Simulation summary

one adsorbed S atom on an Rh(100) substrate / transition-state theory on r2SCAN+rVV10 (remark: this method missed its lab check on barriers; the program warned about an electronic state) / Γ$_{hop}$ per path in the easiest direction at 25 °C 1.4e-07 s⁻¹ / Γ$_{hop}$ per path in the easiest direction at 100 °C 0.0012 s⁻¹ / Γ$_{hop}$ per path in the easiest direction at 250 °C 34 s⁻¹ / Γ$_{hop}$ per path in the easiest direction at 400 °C 10000 s⁻¹
adsorbed Co monomer on a pseudomorphic Pd double layer on Mo(110) / transition-state theory on RPBE with r2SCAN+rVV10's prefactor (remark: not checked against measurements; probably depends on the cell's size; the added element's arrangement is assumed) / Γ$_{hop}$ per path in the easiest direction at 25 °C 160 s⁻¹ / Γ$_{hop}$ per path in the easiest direction at 100 °C 20000 s⁻¹ / Γ$_{hop}$ per path in the easiest direction at 250 °C 4.7e+06 s⁻¹ / Γ$_{hop}$ per path in the easiest direction at 400 °C 9.7e+07 s⁻¹
one zinc atom adsorbed on the bare (001) face of β-phase Mo$_{2}$N / transition-state theory on rev-vdW-DF2 (remark: the same calculation in r2SCAN+rVV10 missed its lab check on barriers) / Γ$_{hop}$ per path in the easiest direction at 25 °C 350 s⁻¹ / Γ$_{hop}$ per path in the easiest direction at 100 °C 52000 s⁻¹ / Γ$_{hop}$ per path in the easiest direction at 250 °C 1.5e+07 s⁻¹ / Γ$_{hop}$ per path in the easiest direction at 400 °C 3.7e+08 s⁻¹
single Al atom adsorbed on W(110) at a biaxial strain of −1.5% / transition-state theory on r2SCAN+rVV10 (remark: not checked against measurements) / Γ$_{hop}$ per path in the easiest direction at 25 °C 620 s⁻¹ / Γ$_{hop}$ per path in the easiest direction at 100 °C 61000 s⁻¹ / Γ$_{hop}$ per path in the easiest direction at 250 °C 1.1e+07 s⁻¹ / Γ$_{hop}$ per path in the easiest direction at 400 °C 2.1e+08 s⁻¹